Q: What does MEAM (force field) give for TiPd2 (I4/mmm) (+1.5% uniaxial deformation along [100])?
A: The energy relative to the unstrained structure is 0.614 meV per atom and the uniaxial stress σ (positive in tension) is 0.857 GPa.

Task: estimate the non-SCC DFTB (tight binding) result for orthorhombic tridymite (silicon(IV) oxide) (C2221) (+5.4% [001]/[100] shear strain).
Answer: energy relative to the unstrained structure 3.467 meV per atom and τ 1.470 GPa

Q: What does MACE-MPA-0 (machine-learned potential) give for Sc3S (Cmcm) (+3% uniaxial deformation along [010])?
A: The energy relative to the unstrained structure is 3.135 meV per atom and the uniaxial stress σ (positive in tension) is 1.689 GPa.

Q: What does rVV10 give for C3H5N3O8 (Cmc21) (-0.5% (001) biaxial strain)?
A: The energy relative to the unstrained structure is 0.067 meV per atom and the average of the two in-plane principal stresses (tension taken as positive) is -0.219 GPa.

Q: What does EAM (force field) give for PdAuCu3 (C2/c) (+3% shear strain between [010] and [100])?
A: The energy relative to the unstrained structure is 1.635 meV per atom and the τ is 1.292 GPa.

Task: estimate the CHGNet 0.3.0 (machine-learned potential) result for CrWN2 (Cm) (-2.25% (001) biaxial strain).
Answer: energy relative to the unstrained structure 5.685 meV per atom and average of the two in-plane principal stresses (tension taken as positive) -4.268 GPa

Task: estimate the PET-MAD-S 1.6 (machine-learned potential) result for CuIn5 (P4/mmm) (-4.5% biaxial (100) strain at constant perpendicular cell length).
Answer: energy relative to the unstrained structure 31.11 meV per atom and average of the two in-plane principal stresses (tension taken as positive) -5.639 GPa

Q: What does PET-OMat-S (machine-learned potential) give for Cr3Ni (Pm-3n) (+1% biaxial strain in the (001) plane)?
A: The energy relative to the unstrained structure is 2.784 meV per atom and the average of the two in-plane principal stresses (tension taken as positive) is 3.934 GPa.

Task: estimate the SevenNet-0 (machine-learned potential) result for Pb7STe6 (C2/m) (+1% biaxial strain in the (001) plane).
Answer: energy relative to the unstrained structure 1.431 meV per atom and average of the two in-plane principal stresses (tension taken as positive) 0.667 GPa

Task: estimate the rigid-ion Morse (force field) result for dinickel orthosilicate spinel (-1.5% uniaxial deformation along [111]).
Answer: energy relative to the unstrained structure 1.995 meV per atom and uniaxial stress σ (positive in tension) -4.475 GPa

Q: What does SOGGA give for Hf6NiGa2 (P-62m) (-1.5% [0001] uniaxial strain, lateral dimensions fixed) (remark: doubtful)?
A: The energy relative to the unstrained structure is 2.949 meV per atom.

Q: What does PBEsol give for Rb2Al2PbSn (P4mm) (+2.25% shear strain between [110] and [001])?
A: The energy relative to the unstrained structure is 0.475 meV per atom and the τ is 0.206 GPa.

Q: What does PET-MAD-S 1.6 (machine-learned potential) give for Sc3TiPd4 (I4/mmm) (+1% biaxial strain in the (001) plane)?
A: The energy relative to the unstrained structure is 1.284 meV per atom and the average of the two in-plane principal stresses (tension taken as positive) is 1.197 GPa.

Task: estimate the rigid-ion Morse (force field) result for rock-salt cobaltous oxide (Fm-3m) (-1.6% (110) biaxial strain) (remark: not the ground state).
Answer: energy relative to the unstrained structure 5.104 meV per atom and average of the two in-plane principal stresses (tension taken as positive) -5.461 GPa

Task: estimate the PBEsol result for BiAlB2O6 (C2) (+2.25% [100]/[010] shear strain).
Answer: energy relative to the unstrained structure 0.700 meV per atom and τ 0.705 GPa

Task: estimate the PET-MAD-S 1.6 (machine-learned potential) result for Mo2GaC MAX phase (P63/mmc) (+1.5% uniaxial strain along [11-20], other dimensions held).
Answer: energy relative to the unstrained structure 2.319 meV per atom and uniaxial stress σ (positive in tension) 3.754 GPa

Q: What does MACE-MPA-0 (machine-learned potential) give for B-tantalum(V) oxide (-4.5% [100] uniaxial strain, lateral dimensions fixed)?
A: The energy relative to the unstrained structure is 22.98 meV per atom and the uniaxial stress σ (positive in tension) is -13.41 GPa.

Q: What does PET-OMAD-S (machine-learned potential) give for Pt3Cu4 (R3m) (+3% biaxial (10-10) strain at constant perpendicular cell length)?
A: The energy relative to the unstrained structure is 29.92 meV per atom and the average of the two in-plane principal stresses (tension taken as positive) is 11.22 GPa.

Task: estimate the AM05 result for Sn4Si9C (Cm) (+1.6% uniaxial deformation along [001]).
Answer: energy relative to the unstrained structure 2.383 meV per atom and uniaxial stress σ (positive in tension) 2.227 GPa

Q: What does WC give for In2Ga3As5 (Imm2) (+3% biaxial (001) strain at constant perpendicular cell length)?
A: The energy relative to the unstrained structure is 18.37 meV per atom and the average of the two in-plane principal stresses (tension taken as positive) is 3.586 GPa.

Q: What does r²SCAN+SOC give for In2Ga2AsSb3 (R-3m) (-2.25% uniaxial deformation along [0001])?
A: The energy relative to the unstrained structure is 1.216 meV per atom and the uniaxial stress σ (positive in tension) is -0.678 GPa.

Task: estimate the PET-OMat-S+D3(BJ) (machine-learned potential) result for C4H10N2S4 (P21/c) (+1.5% [010]/[001] shear strain).
Answer: energy relative to the unstrained structure 0.300 meV per atom and τ 0.341 GPa

Task: estimate the PET-OMat-S (machine-learned potential) result for Ta2Ir5Co (Amm2) (-0.5% (001) biaxial strain).
Answer: energy relative to the unstrained structure 1.353 meV per atom and average of the two in-plane principal stresses (tension taken as positive) -2.946 GPa

Task: estimate the CHGNet 0.3.0 (machine-learned potential) result for Ba2HfSTe2Se (Immm) (-0.8% (010) biaxial strain).
Answer: energy relative to the unstrained structure 0.816 meV per atom and average of the two in-plane principal stresses (tension taken as positive) -0.492 GPa